DFT results

Task: estimate the HSE06 on r2SCAN geometries result for InGaZnO4 (R3m) with Ta on 25% of the Zn sites (3.1×10²¹ cm⁻³) (crystal with Ga and Zn in separate layers, periodic array of neutral dopants, at the undoped r2SCAN lattice, site symmetry m, no spin-orbit coupling) (remark: not checked against measurements; another form is close in energy, and other methods may prefer it; the valence band edge is ill-defined).
Answer: mean energy of the second-lowest majority-spin Ta d level in the conduction band (above the valence band edge) 5.47 eV, bottom of the second-lowest majority-spin Ta d level in the conduction band (above the valence band edge) 5.22 eV, top of the second-lowest majority-spin Ta d level in the conduction band (above the valence band edge) 5.66 eV, filling of the second-lowest majority-spin Ta d level in the conduction band 0.0 % and share on Ta of the second-lowest majority-spin Ta d level in the conduction band 51 %

Task: estimate the r²SCAN result for Ta-doped β-Ga2O3 (C2/m, 1.67% of Ga sites substituted, 6.3×10²⁰ cm⁻³) (uncharged dopants in a regular array, each next to 6 oxygen atoms, r2SCAN lattice as before doping, SOC ignored) (remark: not checked against measurements).
Answer: mean energy of the second-lowest majority-spin Ta d level in the conduction band (above the valence band edge) 4.62 eV, bottom of the second-lowest majority-spin Ta d level in the conduction band (above the valence band edge) 4.53 eV, top of the second-lowest majority-spin Ta d level in the conduction band (above the valence band edge) 4.75 eV, filling of the second-lowest majority-spin Ta d level in the conduction band 0.0 % and share on Ta of the second-lowest majority-spin Ta d level in the conduction band 67 %

Q: What does r²SCAN give for InGaZnO4 in the R3m structure with 25% Ta occupancy of the Ga positions (dopant density 3.1×10²¹ cm⁻³) (crystal with separate Ga and Zn layers, neutral dopants in a periodic supercell, undoped r2SCAN lattice parameters, without SOC) (remark: not checked against measurements; dopant states pin the Fermi level, so the carrier count is an estimate)?
A: The mean energy of the second-lowest majority-spin Ta d level in the conduction band (above the valence band edge) is 4.53 eV, the bottom of the second-lowest majority-spin Ta d level in the conduction band (above the valence band edge) is 4.12 eV, the top of the second-lowest majority-spin Ta d level in the conduction band (above the valence band edge) is 5.06 eV, the filling of the second-lowest majority-spin Ta d level in the conduction band is 2 % and the share on Ta of the second-lowest majority-spin Ta d level in the conduction band is 61 %.